DFT results

compound & space group & system & method & result & experimental value \\
\hline
Ca$_{2}$PtZn & Amm2 & - & r2SCAN & net moment 0.00 μB/atom & - \\
HfFe$_{2}$Pd$_{5}$ & P4/mmm & - & r2SCAN & energy of formation -0.47 eV/atom & - \\
LiVO$_{3}$ & C2/c & spin polarization neglected & r2SCAN & density 3.49 g/cm³; cohesive energy 5.43 eV/atom & LiVO3 (C2/c): density 3.005 g/cm³ (single crystal, Archimedes) \\
Mo$_{2}$ZnN & P6$_{3}$/mmc & - & r2SCAN & density 8.95 g/cm³; cohesive energy 4.54 eV/atom; states at Fermi level 0.61 per eV per atom & - \\